Calculated properties

Formula  Space group  System  Functional  Result
BiCuInSe4  R-3m  -  r²SCAN+rVV10  density 6.56 g/cm^3; energy relative to competing phases 13 meV atom⁻¹; atomisation energy per atom 3.33 eV per atom; DOS(E_F) 0.19 per eV per atom
MnGeSi2N5  P21/m  -  r²SCAN+rVV10  magnetization M 0.0 μ_B/atom
TiNb4Se8  P63/mmc  -  r²SCAN+rVV10  enthalpy of formation -1.2 eV per atom
GaCo3Mn2  P63/mmc  -  r²SCAN  G 68 GPa; modulus of elasticity 176 GPa
YAgIn  Imm2  no spin  r²SCAN  cell volume per atom 24 A^3/atom
AlBN2  P21  -  r²SCAN  density 2.94 g/cm^3; energy relative to competing phases 72 meV atom⁻¹; atomisation energy per atom 6.27 eV per atom
Pb5Ti6SnO18  P4mm  -  r²SCAN+rVV10  G 47 GPa
Al3CaP3  R3m  -  r²SCAN  magnetization M 0.0 μ_B/atom
FeCoBa4N4  Cm  -  HSE  enthalpy of formation -0.5 eV per atom
Mn2Ga2Al2Te7Se  Pm  -  HSE  computed E_g (direct) 1.22 eV
RuCoVTiAs2  P21/m  double counting: fixed, bands: pbesol, kelvin: 600  PBEsol+DMFT at 600 K with a fixed double counting, paramagnetic  paramagnetic DMFT band gap 0.0 eV; DMFT mass renormalization 1.75; electronic specific heat coefficient γ per formula unit from dynamical mean-field theory 20.5 mJ/(mol K²); largest PM-state long-lived site magnetic moment along one axis calculated with DMFT 0.95 Bohr magnetons; largest equal-time local moment ⟨m_z²⟩^(1/2) from dynamical mean-field theory (DMFT) 2.13 Bohr magnetons
SnFr4Te4  I-42m  -  r²SCAN+rVV10  density 5.40 g/cm^3; energy relative to competing phases 25 meV atom⁻¹
Ni3GaAl  C2/m  -  r²SCAN  magnetization M 0.0 μ_B/atom
KAgF3  Pnma  -  r²SCAN  enthalpy of formation -2.1 eV per atom
Ca7LaCo8N8  I-4m2  -  r²SCAN  largest site-resolved magnetic moment 1.38 Bohr magnetons; magnetisation μ_0M 0.00 T; Fermi-level spin polarization magnitude 0.00 %
Mo2Zn3N4  P63mc  -  r²SCAN  density 7.48 g/cm^3; energy relative to competing phases 34 meV atom⁻¹; atomisation energy per atom 4.23 eV per atom; DOS(E_F) 0.11 per eV per atom